DFT results

The reaction Cl* + AlMe2* → AlMe2Cl (ligand's removal by a reducing agent's fragment; following AlMe2Cl → AlMe2* + Cl*; the grafted Al is bonded to four W of the surface) on bare W(110) surface (1.13 nm² cell) was studied in r2SCAN+rVV10 (remark: the starting surface has a lower form), where its zero-point correction to the activation barrier equals -0.01 eV and its zero-point vibrational energy (ZPVE) correction to the reaction energy for forming the separated products equals -0.01 eV.

The etch step (*N)2(*NH)SiF + HF(g) + NH3(g) → (*N)(*NH)SiF2 + *NH + NH3(g) (HF breaking the Si-N back bond (to *N), with NH3 as the proton's relay) on β-Si3N4(0001) with 6.0 F and 6.0 NH per nm² (1.50 nm² cell) was studied in r2SCAN+rVV10, where its ZPE correction to the activation energy from the adsorbed state equals 0.01 eV, its change in zero-point energy from the separated reactants to the transition state equals 0.16 eV and its zero-point correction ΔE_ZPE to the adsorption energy of the co-adsorbed reactant pair equals 0.16 eV.